{"formula": "NaGaAsH", "sg": "P63mc", "xc": "DFT-PBEsol", "theoretical lowest direct bandgap [eV]": 1.258}
{"formula": "MgCd3SeTe3", "sg": "Amm2", "xc": "hybrid DFT (HSE06)", "theoretical lowest direct bandgap [eV]": 1.559}